α-Al2O3 in R-3c, Zn-F pair (Zn_Al–F_O), charge +1, spin 1/2, about C1 symmetry, nucleus: O with 3 Al at 1.84 to 1.95 Å and 1 Zn at 1.91 Å, 2.78 Å from the atom with the most spin | PBEsol on HSE06 geometries | a_iso(¹⁷O): -4.84 MHz | anisotropic ¹⁷O hyperfine coupling constant b (A∥ = a + 2b): -8.49 MHz | ¹⁷O nuclear quadrupole coupling e²Qq/h: 2.74 MHz | N↑ − N↓ in the atom's Voronoi cell: 0.050 electrons
low quartz (SiO2), substitutional Re on the Si site (Re_Si), charge +1, spin 1, about C2 symmetry, nucleus: O with 2 Si at 1.60 to 1.62 Å, 3.99 Å from the atom with the most spin, mean of 2 alike | DD-PBE0 on HSE06 geometries | a_iso(¹⁷O): -0.37 MHz | anisotropic ¹⁷O hyperfine coupling constant b (A∥ = a + 2b): -0.32 MHz | ¹⁷O nuclear quadrupole coupling e²Qq/h: -5.51 MHz | N↑ − N↓ in the atom's Voronoi cell: 0.002 electrons
monoclinic HfO2, vacancy-S pair (V_Hf–S_O), charge -1, spin 1/2, on the O site with 3 Hf at a mean 2.08 Å, about C1 symmetry, nucleus: O with 3 Hf at 2.06 to 2.11 Å, 3.11 Å from the atom with the most spin | HSE06 hybrid DFT (remark: this charge is never the stable one) | a_iso(¹⁷O): -12.9 MHz | anisotropic ¹⁷O hyperfine coupling constant b (A∥ = a + 2b): -5.07 MHz | ¹⁷O nuclear quadrupole coupling e²Qq/h: 0.62 MHz | asymmetry parameter of the electric-field-gradient (EFG) tensor: 0.70 | N↑ − N↓ in the atom's Voronoi cell: 0.038 electrons | atomic s spin population ρ_s (PAW sphere): 0.002 electrons
beta-Ga2O3, vacancy-Ti pair (V_Ga–Ti_Ga), charge +1, spin 1/2, on the Ga site with 4 O at a mean 1.84 Å and the Ga site with 4 O at a mean 1.84 Å, about C2 symmetry, nucleus: O with 4 Ga at 1.88 to 2.10 Å, 2.79 Å from the atom with the most spin, mean of 2 alike | r2SCAN on HSE06 geometries (remark: the ground state is unsure; may be spin-contaminated; in a test radical the isotropic part was over 25% off the all-electron value) | a_iso(¹⁷O): -3.96 MHz | anisotropic ¹⁷O hyperfine coupling constant b (A∥ = a + 2b): -5.19 MHz
m-ZrO2, N-F pair (N_O–F_O), charge +1, spin 1/2, on the O site with 3 Zr at a mean 2.09 Å and the O site with 3 Zr at a mean 2.09 Å, about C1 symmetry, nucleus: O with 3 Zr at 2.06 to 2.15 Å, 2.87 Å from the atom with the most spin | DD-PBE0 on HSE06 geometries (remark: this charge is never the stable one) | a_iso(¹⁷O): -4.17 MHz | anisotropic ¹⁷O hyperfine coupling constant b (A∥ = a + 2b): -3.60 MHz | N↑ − N↓ in the atom's Voronoi cell: 0.021 electrons
HfZrO4 (hafnium zirconium oxide) in Pc, W-Si pair (W_Hf–Si_Hf), polar orthorhombic phase, Hf and Zr in alternate (001) planes, charge +1, spin 1/2, about C1 symmetry, nucleus: O with 1 W at 1.97 Å, 1 Hf at 2.18 Å and 1 Zr at 2.22 Å, 1.97 Å from the atom with the most spin | HSE06 hybrid DFT | a_iso(¹⁷O): 0.26 MHz | anisotropic ¹⁷O hyperfine coupling constant b (A∥ = a + 2b): -8.22 MHz | ¹⁷O nuclear quadrupole coupling e²Qq/h: 3.32 MHz | asymmetry parameter of the electric-field-gradient (EFG) tensor: 0.35 | N↑ − N↓ in the atom's Voronoi cell: 0.058 electrons | local p-channel spin population (PAW-sphere projection): 0.023 electrons